According to M08-HX, GaAl2P2As (I-4m2) (+3% uniaxial strain along [110]) has a computed minimum direct band gap of 4.482 eV. According to HSE06 hybrid DFT, ordered In0.5Ga0.5Se (C2/c, #15) has an average bond length from Ga to its 4 closest atoms of 2.429 angstrom. According to HSE06 hybrid DFT, ordered Ga0.5Al0.5As0.75Sb0.25 (Cmm2, #35) has a computed bandgap of 1.15 eV. At the DFT (PBEsol) level, ordered Sr3As0.5P1.5 (Cm, #8) shows a volume of 30.0 Å³/atom. At the AM05 level, Fe2RuZn3 (P4/mmm, #123) (remark: doubtful: it includes the strain energy of another functional's geometry) shows a heat of formation of 0.09 eV atom⁻¹. According to DFT (PBEsol), Mn3Sn (Pm-3m, #221) (remark: not the ground state) has a magnetic moment of 1.48 Bohr magnetons per atom. According to HSE06 hybrid DFT, CaC2N2Se2 (C2/c) (+3.6% uniaxial strain along [010], other dimensions held) has an avg. NN distance rNN of 1.547 angstrom, a shortest N–neighbor distance in the first coordination shell of 1.172 angstrom and a largest N–ligand distance in the first coordination shell of 1.172 angstrom. According to r2SCAN meta-GGA, GdLiO2 (R-3m, #166) has a magnetic moment of 1.75 Bohr magnetons per atom. According to PET-OMat-S (machine-learned potential), Sr3Ag2Cu2P4 (P-3m1) has a C44 of 19.36 GPa, a Poisson's ratio (Voigt–Reuss–Hill average) of 0.312, a vL (polycrystal) of 4.333 km s⁻¹, an isotropic aggregate VS of 2.265 km s⁻¹ and an elastic Debye temperature θD of 269.7 K. At the DFT-LDA level, CsIn2 (Imma) shows a near-Fermi-level density of states (DOS, window half-width ≈ 0.2 eV) of 0.813 states/eV per atom. At the LDA+U level, AuCuGa2O4 (P-6m2, #187) (at 8 gigapascals) shows a volume of 10.7 Å³/atom. According to r2SCAN meta-GGA, HfGeS4 (I4_1/a, #88) has a mh* (harmonic average over directions) of 0.631 m0. According to r2SCAN+D4, GaAl3Sb4 (Pmm2) has a mean clamped-ion dielectric constant of 11.14 and a directionally averaged long-wavelength refractive index of 3.338. According to r2SCAN meta-GGA, ordered Cd0.2Zn0.8S0.8Te0.2 (R3m, #160) (same cell size and shape as MgZn4S4Te) has an avg. NN distance rNN of 2.364 angstrom and an avg. NN distance at the Cd site (4 neighbors) of 2.491 angstrom. According to rVV10, Pt3Se4Te2 (P-3m1, #164) has a near-Fermi-level density of states (DOS, window half-width ≈ 0.2 eV) of 0.365 states/eV per atom, a Voigt–Reuss–Hill shear modulus of 27.13 GPa, an E_VRH of 69.33 GPa, a C11 of 144.8 GPa, a C12 of 50.05 GPa and a C13 of 36.00 GPa. According to HSE06 hybrid DFT, ZnGa6SiN8 (P-42m, #111) has a computed minimum direct band gap of 3.061 eV. According to PET-MAD-S 1.6 (machine-learned potential), Au2CdSnS3Se (Cm, #8) (same cell size and shape as Ag2CdSnS3Se) has a lowest optical-branch frequency at the BZ center (negative for an imaginary mode) of 32.60 cm^-1. According to DFT (PBEsol), ScAlSe2O6F2 (Pm, #6) has a mh* (harmonic average over directions) of 2.102 m0. According to LDA (VWN), Sr2SnPbSi (Pm, #6) (+2.4% biaxial strain parallel to (010)) has a computed bandgap of 0.00 eV. At the PET-OMAD-S (machine-learned potential) level, ordered Mg0.5Hg0.5S (P3m1, #156) shows a heat of formation of -0.80 eV atom⁻¹. At the SevenNet-0+D3(BJ) (machine-learned potential) level, ordered CdSe0.6Te0.4 (Imm2, #44) shows a volume of 31.0 Å³/atom. According to DFT (PBEsol), Sr2Mg2ZnAg3Si4 (Cm, #8) has a ρ_calc of 5.034 g/cm^3, an avg. NN distance rNN of 2.673 angstrom, a lattice parameter a of 16.51 angstrom, a unit-cell edge length b of 4.323 angstrom, a lattice parameter c of 7.515 angstrom and a β angle of the conventional unit cell of 116.9 deg. At the r2SCAN+D3(BJ) level, InSiTe3 (P-31m, #162) (-0.8% strain applied along the [1-100] axis) shows a strain-induced change in total energy of 0.460 meV per atom and a uniaxial stress (tension positive) of -0.592 GPa. At the DFT (PBEsol) level, RaTe2 (C2/c) shows a computed bandgap of 0.31 eV.